Crystal, Space group, System, Theory, Remark, Transition level above the valence band top at a hydrostatic volume change of -1.5% (+1/0) [eV], Transition level above the valence band top at a hydrostatic volume change of +1.5% (+1/0) [eV], Transition level above the valence band top at -2% biaxial strain in the (001) plane (+1/0) [eV], Transition level above the valence band top at +2% biaxial strain in the (001) plane (+1/0) [eV], Transition level above the valence band top at -1% strain under uniaxial stress along [100] in the most favourable orientation (+1/0) [eV], Transition level above the valence band top at +1% strain under uniaxial stress along [100] in the most favourable orientation (+1/0) [eV]
alpha-quartz silicon dioxide, P3_221, "(S_O–Zr_Si) defect complex, most favourable atomic arrangement for each defect charge", HSE06, the supercell may bias an open shell's anisotropy; not checked against measurements, 2.178, 2.047, 2.266, 1.897, 2.170, 2.070